First-principles data

DFT (r2SCAN) predicts that Ca1 Ge3 Se6 (space group R3) has a calculated minimum direct band gap of 0.71 eV and a calculated SOC-corrected band gap of 0.35 eV. hybrid DFT (HSE06) predicts that Al1 B1 Cu2 S4 (space group I-4) has a calculated minimum direct band gap of 3.00 eV. DFT (r2SCAN) predicts that Cs5 Ge3 (space group Amm2) has a magnetic moment of 0.00 μB/atom. DFT (r2SCAN) gives Ni2 Pt1 (space group C2/c) a mean atomic volume of 12.3 A^3/atom. DFT (r2SCAN) predicts that Zn3BeAl8O16 (space group P-4m2) has a G of 117 GPa and a Young modulus of 296 GPa. HSEsol gives Cd8 Mg8 Si1 Te32 Zn15 (space group P-4) a calculated E_g of 1.15 eV. r2SCANh gives Ga16 Ni1 O40 Sn6 Ti1 (space group P1) a calculated E_g of 2.55 eV. r2SCAN+rVV10 predicts that K1 La2 Se4 Tl1 (space group P2/m) has a volumetric mass density of 5.47 g cm⁻³, a formation energy ΔE_cp relative to the most competing phases of -1 meV/atom and a cohesive energy of 4.69 eV atom⁻¹. HSE06+D3 gives Hf1 S14 Ti6 (space group R-3) a calculated E_g of 0.62 eV. DFT (r2SCAN) gives As2 Hg1 Ir2 (space group I4/mmm) a calculated E_g of 0.00 eV. derived from HSE06, and from the study of doping limits (r2SCAN, against HSE06's band edges) gives Al3PSe3 (space group Cmc21) an energy span from the hole-doping limit to the electron-doping limit of 2.04 eV. HSEsol gives At1 Cd26 Na1 Se26 (space group R3m) a heat of formation of -0.72 eV atom⁻¹. DFT (r2SCAN) gives Hf2 N3 Na1(0001) (space group P63/mmc) a γ_surf of 1.07 J/m². Measurements on CoSi (P213) find a work function of 4.87 eV (polycrystal). DFT (r2SCAN) predicts that FeSi-type CoSi(210) (spin-paired calculation) has a WF of 4.89 eV. r2SCAN+rVV10 gives Nb3AlSi2Sb3 (space group Pmmn) a volumetric mass density of 7.25 g cm⁻³, a formation energy ΔE_cp relative to the most competing phases of 30 meV/atom, a cohesive energy of 5.13 eV atom⁻¹ and a total DOS at the Fermi energy of 0.27 per eV per atom. DFT (r2SCAN) predicts that Ga14 N16 Si1 Tc1 (space group Cm) has a G of 104 GPa and a Young modulus of 265 GPa. DFT (r2SCAN) predicts that Cu1 Ir7 (space group Fm-3m) has a magnetic moment of 0.00 μB/atom. r2SCAN+rVV10 gives the (102) surface of OsIr2 (space group I4/mmm) a WF of 5.30 eV. DFT (r2SCAN) gives Ge2 Hf2 Sb1 Te1 (space group P4mm) a magnetic moment of 0.00 μB/atom. DFT (r2SCAN) gives Co2AlSi3 (space group Pn-3m) an average energy of a set of vacancies of 1.73 eV. hybrid DFT (HSE06) gives Ba2 Bi1 I1 (space group R-3m) a heat of formation of -1.53 eV atom⁻¹. DFT (r2SCAN) gives B1 N1 Nb2 (space group Cmcm) a magnetic moment of 0.00 μB/atom. r2SCAN, against HSE06's band edges gives H at an interstitial site in Ag2 Cu1 S4 Sb1 (space group I-42m) a donor CTL below the CB minimum of 0.25 eV, an ionisation energy of the defect's deepest level with respect to the closer band edge of 0.25 eV, an acceptor ionization energy of 0.44 eV and an E_f(H_i⁺, E_F = E_VBM) of 0.59 eV. DFT (r2SCAN) predicts that Ta2 Ti1(110) (space group P42/mnm) has a γ_surf of 2.37 J/m².